NbCr2Se5S [Cm, #8], +0.5% uniaxial strain along [010] / rev-vdW-DF2 / longest center-to-vertex distance in the Se coordination polyhedron 2.609 angstrom / mean strain normal to the load axis -0.116 %
Fe5PtPdNi [Amm2] / PBEsol / net magnetization 1.82 Bohr magnetons per atom
Cs2Te5 [C2/m, #12] / HSE06 / mean bond length between the Cs site and its 10 nearest neighbours 4.060 angstrom
BaWAs3 [C2/m, #12] / HSE06 / N(E) within ~0.2 eV of EF 0.275 states/eV per atom